GGA-PBE predicts that Eu3O3Br2 (R-3m) has a cell volume per atom of 21.9 Å3/atom.
r2SCAN+rVV10 gives Mn3Se2Br2 (Imma) a cell volume per atom of 24.1 Å3/atom.
r²SCAN predicts that D019 WCo3 (P63/mmc) has a maximum local magnetic moment of 1.13 Bohr magnetons, a net magnetization of 0.00 T, a spin polarization ratio at the Fermi energy (absolute value) of 0.0 % and an E(lowest non-FM order) − E(FM) of -24 meV per magnetic atom.
HSE predicts that Al3HTe4 (Cm) (no spin) has a computed energy gap of 1.88 eV.